DFT-r2SCAN gives IrAl (CsCl-type) (100) plane, Al-terminated, no roughness or adsorbates (single primitive cell in the surface plane, no lateral supercell) a relaxation of the surface layer spacing d12 (positive if it expands) of -1.2 %.
DD-PBE0 predicts that F_O in amorphous In-Ga-Zn-O (In:Ga:Zn = 1:3:2) (O site with bonds to Ga (1.84, 1.85 Å) and Zn (1.99 Å) before defect formation, εF at the CBM, μ = ½E(F₂) and ½E(O₂)) (remark: a learned potential made the glass; not checked against measurements; one site in one model; the ion has left its site, so it's more like an interstitial near a neutral vacancy) has an E^f (q = -1) of -0.01 eV.
rev-vdW-DF2 gives the reaction SiHOC(CH3)(CHC(CH3)(O))* → SiOC(CH3)(CHC(CH3)(O))* + H* on Si-terminated PtSi(011) (axes b < a < c) (remark: this method missed its lab check) a transition-state energy relative to the adsorbed reactant of 0.56 eV.
r2SCAN+rVV10 gives Mo(CO)6 adsorbed on a full inhibitor layer of butylphosphonic acid (bound by BuPO3H2 + OH* → PC4H10O3* + H2O; 5.4 per nm²) on amorphous Al2O3 with 7.2 OH per nm² (1.11 nm² cell) (remark: not checked against measurements; one patch of a glass that a learned potential made; the reference layer relaxed to a lower form; the slab has a lower form) an adsorption energy for molecular (undissociated) adsorption, negative if favourable of -0.47 eV.
DFT-r2SCAN gives a He interstitial (Heᵢ) in cubic Rh (space group Fm3̄m) (at the global minimum of its migration energy profile) (remark: the same calculation in PBEsol missed its lab check) an algebraically smallest eigenvalue of Pij, the elastic dipole tensor (positive if the crystal expands) of 10.3 eV, an intermediate eigenvalue of the elastic dipole tensor (positive for lattice expansion) of 14.5 eV and a largest principal value of the elastic dipole tensor (positive for lattice expansion) of 14.5 eV.
rev-vdW-DF2 gives stepped Mo(321) with one top-plane Mo atom replaced by Si (remark: this method missed its lab check on pure metals) an energy to replace one molybdenum atom with silicon using the elemental solids as reservoirs of -1.87 eV and a segregation energy ΔE_seg referenced to a like site 4.0 Å beneath the surface (negative values favour this site) of -1.51 eV.
DFT-HSE06 gives the B–In complex (B_{Si}–In_{Si}) in Si-I (charge -1, spin 1/2, about C3v symmetry, nucleus: Si with 4 Si at 2.36 Å, 5.69 Å from the atom with the most spin, mean of 3 alike) a N↑ − N↓ in the atom's Voronoi cell of 0.013 electrons, a s-orbital spin population in the atom's PAW sphere of 0.001 electrons and a net p-electron spin within the atom's projector augmented-wave sphere of 0.005 electrons.
ωB97X-D3(BJ) gives the reactant complex of the gas-phase reaction Ru(C2H5)Cp(CO)2 + Si(OH)(CH3)(OSiH3)2 → Ru(OSi(CH3)(OSiH3)2)Cp(CO)2 + C2H6 (singlet; second reactant: a molecular model of a silanol beside a methyl; surface modeled: a low-k organosilicate) a separation of the hydrogen and carbon atoms between which the reaction forms a bond of 2.62 angstrom and a bond order (Mayer) of the H–C bond formed on going from reactants to products of 0.00.
ωB97M-V without VV10//ωB97X-D3(BJ) predicts that gaseous SiH3OO (name: silylperoxyl radical) has a dipole moment μ of 2.31 D.
CCSD(T)//ωB97X-D3(BJ) predicts that the gas-phase dissociative ionization e⁻ + ScMe2(OH) → ScMe(OH)⁺ + CH3 + 2 e⁻ (remark: not checked against measurements) has a thermodynamic threshold (T = 0 K) of 9.10 eV.
HSE06 on r2SCAN geometries gives an O atom (bonded to 2 In and 2 Ga; 3.11 Å from the defect) at an O vacancy (charge +2; the missing O was bonded to 1 In, 1 Ga and 2 Zn; nearest metals Zn at 1.6 Å, In at 2.3 Å, Zn at 2.3 Å, Ga at 2.7 Å and In at 3.4 Å) in amorphous InGaZnO4 (cooled at 270 K/ps) (remark: such values missed their lab check; a learned potential made the glass; the sign means little, as η is near 1) a C_Q(¹⁷O) of 1.88 MHz.
r2SCAN-D4//ωB97X-D3(BJ) predicts that the gas-phase dissociative ionization e⁻ + BF3(py) → BF2(py) + F⁺ + 2 e⁻ (py: pyridine) (remark: not checked against measurements) has a thermodynamic threshold (T = 0 K) of 23.16 eV.